In₄Se₃S [Pm, No. 6] by r2SCAN+rVV10 (remark: doubtful: it includes the strain energy of another functional's geometry) → mixing energy relative to InS and InSe in the R3̄m structure 3.260 meV/atom